DFT-r2SCAN gives Ca4Ti3SnSi4O20 [P-1] a lattice thermal conductivity along the most conductive direction at 300 K (BTE, r2SCAN) of 2.66 W m-1 K-1. DFT-r2SCAN predicts that orthorhombic NaSi2N3 [Cmc2_1] has a lattice thermal conductivity along the most conductive direction at 300 K (BTE, r2SCAN) of 42.19 W m-1 K-1. DFT-r2SCAN predicts that Ca3Al2O6 [R3c] (temperature: 300) has a lattice thermal conductivity along the most conductive direction at 300 K (BTE, r2SCAN) of 1.62 W m-1 K-1, a lattice contribution to the thermal conductivity at 300 K (directional average, single isotope per element, r2SCAN + BTE) of 1.55 W m-1 K-1, a four-phonon scattering rate of heat-carrying phonons normalized to their total rate at 300 K (Boltzmann equation, r2SCAN functional) of 20.4 %, a phonon mean free path at which the normalized cumulative κ_L reaches 0.5 (BTE with r2SCAN, T = 300 K) of 7.9 nm, a lattice contribution to the thermal conductivity along a at 300 K (Boltzmann transport, r2SCAN functional) of 1.51 W m-1 K-1 and a κ_ph(300 K) parallel to b from the Peierls–Boltzmann equation at the r²SCAN level of 1.51 W m-1 K-1. DFT-r2SCAN gives rhombohedral NaYS2 [R-3m] a lattice thermal conductivity along the most conductive direction at 300 K (BTE, r2SCAN) of 5.90 W m-1 K-1. DFT-r2SCAN predicts that orthorhombic Sr2Si [Pnma] has a lattice thermal conductivity along the most conductive direction at 300 K (BTE, r2SCAN) of 1.65 W m-1 K-1 and a κ_L(isotopically pure)/κ_L(natural) − 1 (r2SCAN, 300 K) of 0.5 %. r2SCAN+rVV10 gives hexagonal LiBC [P6_3/mmc] a lattice thermal conductivity along the most conductive direction at 300 K (BTE, r2SCAN) of 133.19 W m-1 K-1. r2SCAN+rVV10 predicts that orthorhombic RbTlTiO3 [Pnma] (temperature: 300) has a lattice thermal conductivity along the most conductive direction at 300 K (BTE, r2SCAN) of 1.63 W m-1 K-1, a lattice contribution to the thermal conductivity at 300 K (directional average, single isotope per element, r2SCAN + BTE) of 1.01 W m-1 K-1, a four-phonon scattering rate of heat-carrying phonons normalized to their total rate at 300 K (Boltzmann equation, r2SCAN functional) of 25.0 %, a phonon mean free path at which the normalized cumulative κ_L reaches 0.5 (BTE with r2SCAN, T = 300 K) of 1.9 nm, a lattice contribution to the thermal conductivity along a at 300 K (Boltzmann transport, r2SCAN functional) of 0.67 W m-1 K-1 and a κ_ph(300 K) parallel to b from the Peierls–Boltzmann equation at the r²SCAN level of 1.63 W m-1 K-1. DFT-r2SCAN predicts that perovskite CaSnO3 has a lattice thermal conductivity along the most conductive direction at 300 K (BTE, r2SCAN) of 7.07 W m-1 K-1. DFT-r2SCAN predicts that rhombohedral ordered ZnTe0.5Se0.5 [R3m] has a lattice thermal conductivity along the most conductive direction at 300 K (BTE, r2SCAN) of 11.47 W m-1 K-1 and a κ_L(isotopically pure)/κ_L(natural) − 1 (r2SCAN, 300 K) of 4.49 %. r2SCAN+rVV10 gives beta-NaFeO2-type MgSnN2 a lattice thermal conductivity along the most conductive direction at 300 K (BTE, r2SCAN) of 48.20 W m-1 K-1. DFT-r2SCAN predicts that KLiZnO2 [C2/m] has a lattice thermal conductivity along the most conductive direction at 300 K (BTE, r2SCAN) of 6.23 W m-1 K-1. DFT-r2SCAN gives tetragonal Ba3Sc2O6 [I4/mmm] a lattice thermal conductivity along the most conductive direction at 300 K (BTE, r2SCAN) of 5.04 W m-1 K-1. DFT-r2SCAN predicts that Al2SeO6 [Pnnm] has a lattice thermal conductivity along the most conductive direction at 300 K (BTE, r2SCAN) of 30.23 W m-1 K-1. r2SCAN+rVV10 gives tetragonal LiCuIn2Te4 [I-4] a lattice thermal conductivity along the most conductive direction at 300 K (BTE, r2SCAN) of 5.46 W m-1 K-1. r2SCAN+rVV10 predicts that SiS2 [P21/c] has a lattice thermal conductivity along the most conductive direction at 300 K (BTE, r2SCAN) of 8.10 W m-1 K-1. DFT-r2SCAN gives monoclinic ordered Mg0.25Zn0.75O [Cm] a lattice thermal conductivity along the most conductive direction at 300 K (BTE, r2SCAN) of 31.94 W m-1 K-1.